{"compound": "amorphous InGaZnO4 (cooled at 3 K/ps)", "system": "O atom (neighbours Ga at 1.80 Å (which has 4 O), Ga at 1.85 Å (4 O), In at 2.16 Å (6 O); 3.65 Å from the defect) at an O vacancy holding one H (charge +1; as H on metal; the missing O was bonded to 1 In, 1 Ga and 2 Zn; nearest metals Zn at 1.8 Å, In at 2.2 Å, Zn at 2.3 Å, Zn at 3.0 Å and Ga at 3.1 Å)", "method": "HSE06 ΔSCF on r²SCAN geometries", "remark": "not checked against measurements; a learned potential made the glass; without the cell's charged background, about 0.2 eV higher per unit of positive charge", "O 1s BE shift vs. mean O BE of the defect-free film [eV]": 0.03}
{"compound": "CH₃Cl(a) → CH₃(a) + Cl(a) on the W(110) facet", "method": "r²SCAN+rVV10//rev-vdW-DF2", "remark": "the same calculation in rev-vdW-DF2 missed its lab check; a structure isn't fully relaxed", "activation barrier relative to the adsorbed reactant [eV]": 0.17, "apparent activation barrier, referenced to the gas-phase reactant [eV]": -0.60}
{"compound": "sapphire (aluminum(III) oxide)", "system": "Al monovacancy paired with Ge substituting for Al, charge -1, spin 1/2, about C1 symmetry, nucleus: Al with 6 O at 1.91 to 1.93 Å, part of the defect, 3.75 Å from the atom with the most spin", "method": "HSE06", "remark": "the isotropic part lacks core polarization", "²⁷Al isotropic hyperfine coupling constant [MHz]": -0.34, "²⁷Al anisotropic hyperfine constant b (A∥ = a + 2b) [MHz]": 0.35}
{"compound": "O-deficient site (V_O) with added H close to the a-Al₂O₃/a-InGaZnO₄ interface", "system": "at a depth of 1.2 Å in amorphous Al₂O₃ from interface 1", "method": "HSE06", "remark": "one site in one model; includes a wider rearrangement of the stack; a lower structure may be missing; the passivant doesn't stay bonded at the defect; not checked against measurements", "detachment energy of hydrogen as a free atom, with the charge state staying at +2 [eV]": 1.48, "binding energy with respect to atomic H (positive = exothermic binding) at EF = EV of amorphous InGaZnO₄ [eV]": 5.73, "binding energy with respect to atomic H (positive = exothermic binding) at EF = EV + Eg/2 of amorphous InGaZnO₄ [eV]": 4.42, "energy released on binding a free H atom, with the Fermi level at the conduction-band minimum of amorphous InGaZnO₄ [eV]": 3.10}
{"compound": "N₂H₄* → 2 NH₂* on CH₂CHCH₂-precovered Mo(110) (2.7 CH₂CHCH₂/nm²)", "system": "surface cell area 1.12 nm²", "method": "harmonic transition-state theory on RPBE//rev-vdW-DF2", "base-10 logarithm of the forward reaction rate constant in s⁻¹ at 200 °C": 12.2, "base-10 logarithm of the forward reaction rate constant in s⁻¹ at 300 °C": 12.4, "base-10 logarithm of the forward reaction rate constant in s⁻¹ at 400 °C": 12.5, "lg(k_rev/s⁻¹) at 300 °C, site-normalised, unit coverages": -13.7}
{"compound": "the aqueous conversion of [In(C6H4N3)(H2O)6]²⁺ (pentagonal bipyramidal, singlet, ligand bound by 1 ring N) to [In(C6H5N3)(OH)(H2O)4]²⁺ (octahedral, singlet, ligand bound by 1 ring N, protonated at ring N)", "system": "balanced by liquid water; ligand, in any protonation state: benzotriazole", "method": "ωB97M-V/SMD//B3LYP-D4 with no outer waters", "remark": "not checked against measurements", "standard ΔG at 25 °C [kJ/mol]": -21.1}
{"compound": "porous organosilicate glass (SiCOH) with a CH3:Si ratio of 2:3 (Si₂₇C₁₈O₄₅H₅₄ model)", "system": "reaction Si-O + HBr → Si-Br + H-O of one molecule with one Si-O bond, attack at the Si of one SiO4 unit, 1.62 Å bond taken as typical, leaving O shared by 2 Si with a bridging angle of 141°", "method": "r²SCAN+rVV10", "remark": "this method missed its lab check on reaction energies; the glass is a bond-switching model", "change in Gibbs free energy on reaction at 1 bar per gaseous species and 25 °C [eV]": 0.66, "change in Gibbs free energy on reaction at 1 bar per gaseous species and 400 °C [eV]": 1.22, "change in Gibbs free energy on reaction at 1 bar per gaseous species and 900 °C [eV]": 1.93}
{"compound": "gaseous Li(dmae)", "system": "name: (2-dimethylaminoethoxo)lithium", "method": "B2GP-PLYP-D3(BJ)//ωB97X-D3(BJ)", "remark": "not checked against measurements", "vertical ionization potential [eV]": 7.71, "adiabatic ionization potential [eV]": 7.33}
{"compound": "wurtzite ZnO with 25% Ca on the cation sublattice", "system": "(0001) film, biaxial strain ε = +1%, one Zn₃₆Ca₁₂O₄₈ quasirandom cell, no domain walls", "method": "LDA", "remark": "not checked against measurements", "piezoelectric tensor element e33 [C/m2]": 1.95, "piezoelectric tensor element e31 [C/m2]": -0.60, "piezoelectric tensor element e15 [C/m2]": -0.40, "effective piezoelectric stress coefficient e31,f of a clamped film [C/m2]": -2.11}
{"compound": "polar orthorhombic (Pca21) ZrO2 with Sc on 6.25% of the cation sites and compensating vacancies on 1.56% of the O sites", "system": "(001) film at 0% biaxial strain, one quasi-random Zr30Sc2O63 cell, uniform polarization reversal through the tetragonal structure", "method": "r²SCAN+rVV10", "mean displacement of the anion sublattice relative to the cation sublattice [Å]": 0.541, "average effective charge carried by an anion during switching [e]": -1.97}
{"compound": "amorphous In-Ga-Zn oxide (In:Ga:Zn = 1:4:1)", "system": "O atom (bonded to 3 Ga; 3.65 Å from the defect) at interstitial H (charge -1; as a hydroxyl; nearest metals Ga at 2.4 Å, Ga at 2.4 Å, Ga at 2.4 Å, Ga at 2.5 Å and Ga at 2.8 Å)", "method": "LAK on r²SCAN geometries", "remark": "such values missed their lab check; a learned potential made the glass; it may ionize in a larger cell; metals trap two of the electrons, and in HSE06 such forms are almost never as stable as charge +1", "nuclear quadrupole coupling constant C_Q of ¹⁷O [MHz]": 3.47}
{"compound": "β-carborundum", "system": "C monovacancy paired with B substituting for C, ground-state configuration in each charge state", "method": "r2SCAN", "remark": "not checked against measurements", "transition level ε(+/0) measured from the VBM [eV]": 1.58, "pressure coefficient of the energy separation from the VBM up to the (+1/0) level [meV/GPa]": -5, "pressure coefficient of the energy separation from the (+1/0) level up to the CBM [meV/GPa]": 2}